aqueous Si(CH2SiH3)(OH)2-NHSiH3 + OH⁻ reaction (Si–N cleavage, SiCN cluster model), plus 3 explicit H2O, etchant conc. 1 M, proceeding associatively by ωB97M-V/SMD//B3LYP-D4 (remark: this method missed its lab check; ωB97M-V's Si-N barriers are far below those from measured etch rates) -> ΔG‡(25 °C, largest rise from reactants or any earlier minimum) 73.3 kJ mol⁻¹, decadic logarithm of the Eyring–Polanyi rate per bond in s⁻¹ at 25 °C with etchant at 1 mol dm⁻³ -0.1, log_10 of the per-bond second-order Eyring rate constant (M⁻¹ s⁻¹) at 25 °C in the dilute limit 1.8
vacuum-separated Hf0.5Zr0.5O2 (111) slab containing 2 cation planes and constructed from the non-centrosymmetric orthorhombic structure (space group Pca2_1), polar c axis, layer-by-layer Hf/Zr ordering, 4 adsorbed H2O per face per 45 Å² surface unit cell by one-shot HSE06 on r2SCAN+rVV10 orbitals and geometries (remark: not checked against measurements; includes the effect of the field from its faces' net charge) -> slab energy in excess of the bulk crystal and free H2O at 0 K, divided by the total area of both surfaces -0.182 J m⁻², energy measured from the monoclinic (P21/c) bulk and a reservoir of free H2O at 0 K -63.1 meV per cation
the reactant complex of the gas-phase oxidative addition Ru(cymene) + HCl → RuH(cymene)Cl, triplet; cymene: p-cymene by ωB97X-D3(BJ) -> d(Cl–H) for the bond broken by the reaction 1.29 Å, Mayer bond order (MBO) of the Cl–H bond cleaved during the reaction 0.94, Ru-Cl bond distance (bond that forms during the reaction) 2.47 Å, Mayer bond order of the new Ru–Cl bond made by the reaction 0.37, Ru-H bond distance (bond that forms during the reaction) 3.12 Å, Mayer bond order of the new Ru–H bond made by the reaction 0.00
the reaction CH3OH* → CH2OH* + H* on Si-terminated C54-TiSi2(111) by RPBE//rev-vdW-DF2 -> Ea from the adsorbed reactant 1.48 eV, apparent activation barrier, referenced to the gas-phase reactant 1.57 eV
hydroxylated wurtzite ZnO(0001) with 5.6×10¹⁴ cm⁻² bridging OH groups, reaction O-H* + SiH3(NiPr2) → O-SiH3* + HNiPr2 (first ligand exchange), 1.08 nm² supercell by RPBE//r2SCAN+rVV10 (remark: not checked against measurements; other bonds change too; the polar slab has an unscreened field) -> ΔE_ads before reaction (negative if bound) -0.03 eV
AlN (aluminum nitride), Si_N, charge 0, spin 1/2, about C1 symmetry, nucleus: Al with 4 N at 1.87 to 1.90 Å, 4.84 Å from the atom with the most spin, mean of 2 alike by r2SCAN on HSE06 geometries (remark: the sign means little, as η is near 1) -> e²qQ/h of ²⁷Al 2.12 MHz
CO2 adsorbed on the α-cristobalite SiO2 (101) surface with 2.4 OSiMe3 nm⁻² and 2.4 OH nm⁻², non-dissociative adsorption, θ = 0.61 nm⁻² by r2SCAN+rVV10 (remark: one of several forms of this termination; at best metastable, as a reacted form is lower in r2SCAN+rVV10) -> distortion energy of the surface on adsorption 0.04 eV, adsorbate distortion energy 0.00 eV, interaction energy of the deformed adsorbate and surface -0.43 eV, ΔEc,nl on adsorption (nonlocal dispersion term) -0.19 eV, ZPE change on adsorption 0.02 eV, highest harmonic wavenumber of the adsorbate 2413 1/cm
bare Si0.5Ge0.5(100), with buckled dimers (p(2×2)), PCl3 adsorbed, 1.22 nm² cell, gas at 10 Pa by transition-state theory on HSE06-D3(BJ)//r2SCAN+rVV10 (remark: not checked against measurements; one random arrangement of the alloy) -> log10(θ) at adsorption-desorption equilibrium for the intact molecule, 250 °C, reactions ignored -1.5